DFT results

| formula | system | method | maximum long-time d-shell magnetic moment in the paramagnetic phase [μB] | maximum instantaneous local moment of a d shell [μB] |
|---|---|---|---|---|
| L12 VPt3 | niobium on the platinum site (Nb(Pt)), 1 out of 24 | PBEsol+DMFT | 1.505 | 2.291 |